With PBE, we obtain for a sheet of PbBr2 [R-3m] (2 layers) an IP of 7.10 eV.
Calculations on the (110) surface of L10 FePt [P4/mmm] (11.4 Å film) with LDA yield a net magnetic moment μ of 1.58 μB/atom.
Calculations on the neutral Li self-interstitial in KLiBi$_2$O$_6$ [R3] (30-atom cell, from the pure elements) with PET-OMat-S (machine-learned potential) yield an E$_f$ of -3.24 eV.
With PET-MAD-S 1.6 (machine-learned potential), we obtain for PtCuAl4 [Cmme] a ΔH$_f$ of -0.44 eV/atom.
With PBE, we obtain for a neutral missing N atom (site 6 of 8) in SnGeSi$_4$N$_8$ [Pm] (28-atom cell, from the pure elements) (remark: doubtful) an E$_f$ of 4.75 eV.
Calculations on the (010) surface of Na2CdSnSe4 [C2/m] (6.0 Å film) with PBEsol yield an E$_{surf}$ of 0.44 J/m2.
Calculations on Ge-site Bi (next to 2 Ge and 6 Pt) in ordered PtGe$_{0.375}$Si$_{0.625}$ [Pm] (1 in 6) with PBE yield a density of states N(E) averaged over approximately E$_F$ ± 0.4 eV of 0.312 states/eV per atom.
Calculations on In3AlS6 [R3] with PET-OMat-S+D3(BJ) (machine-learned potential) yield a V/N of 20.7 Å³ per atom.
With r2SCAN, we obtain for the neutral C self-interstitial in Si$_4$C$_3$Ge [Amm2] (48-atom cell) a maximum host-atom displacement Δr$_{max}$ of 0.910 Å.
With PBEsol, we obtain for the (100) surface of Pb2SSe [P4/nmm] (4.3 Å film) an E$_{surf}$ of 0.26 J/m2.
As measured, MoN (phase not stated) has a work function of 5.33 eV (capacitor top electrode material). Calculations on the (10-10) surface of MoN [P63/mmc] (12.3 Å film) with PBEsol yield a vacuum work function of 4.87 eV.
Calculations on the (0 0 1) Ta$_3$Ge$_5$Si surface [C2] (20.3 Å film) with PET-OMAD-S (machine-learned potential) yield an E$_{surf}$ of 1.67 J/m2.